SiO2(101) surface (α-cristobalite) bearing 4.9 OH/nm² as single silanols, reaction O-Ta(NMe2)4* + NH3 → O-Ta(NH2)(NMe2)3* + HNMe2 (co-reactant's ligand exchange; following O-H* + Ta(NMe2)5 → O-Ta(NMe2)4* + HNMe2; the grafted Ta is bonded to one O of the surface), 1.63 nm² supercell / r2SCAN+rVV10 (remark: this method missed its lab check on barriers; a barrierless path may exist; a lower path may exist; the saddle may be that of another motion) / transition-state energy relative to the adsorbed state 0.50 eV / E_TS relative to separated reactants -0.11 eV / reverse reaction barrier measured from an intermediate 0.82 eV / energetic span of the reaction path, desorption included (largest rise from any state to a later one) 1.15 eV
(0001) surface of β-Si3N4 covered with 6.0 F/nm² and 6.0 NH/nm², ligand transfer F* + AlCl(CH3)2 → Cl* + AlF(CH3)2, which hands Cl to a top Si atom (originally bonded to 3 N and 1 F), 1.50 nm² supercell / r2SCAN+rVV10 (remark: this method missed its lab check on barriers; a higher saddle may lie on the way) / ΔE‡ relative to the adsorbed state 1.55 eV / transition state energy with respect to the separated reactants 0.64 eV / effective barrier including desorption, defined as the largest rise from any state to a later state 1.55 eV